compound & symmetry & theory & shear modulus [GPa] & Young's modulus [GPa] \\
\hline
Na$_4$Sn$_2$Bi$_5$ & P2/m, No. 10 & r2SCAN+rVV10 & 12 & 32 \\
Hf2GaC & P63/mmc & DFT-r2SCAN & 110 & 266 \\
CdBeSe$_2$ & Pna2$_1$, No. 33 & r2SCAN+rVV10 & 29 & 75 \\
KNa$_2$AuO$_2$ & Pnnm, No. 58 & DFT-r2SCAN & 21 & 53 \\